DFT results

Formula & System & Theory & Remark & a lattice parameter [Å] & b-axis lattice constant [Å] & c-axis length [Å] \\
\hline
polar orthorhombic (Pca21) ZrO2 with N on 3.12% of the anion sites and compensating vacancies on 1.56% of the O sites & (001) film at 0% biaxial strain, Zr32O61N2 cell & DFT-LDA & not checked against measurements & 5.208 & 5.020 & 5.050 \\